First-principles data

With DFT (PBEsol), we obtain for Ni3CoFe (space group R3m) an elastic constant C13 of 115.3 GPa, an elastic constant C33 of 439.6 GPa, an elastic constant C44 of 91.18 GPa, a largest on-site spin moment of 2.456 μB, a νH of 0.292 and a polycrystalline longitudinal elastic wave velocity vl of 6.299 km/s.